First-principles data

Task: estimate the HSE12 result for a (110) slab of Al5Ni3PtRu (P4mm) (film 4.2 angstroms in thickness) (remark: doubtful: it includes the strain energy of another functional's geometry).
Answer: surface energy per unit area 1.92 J m-2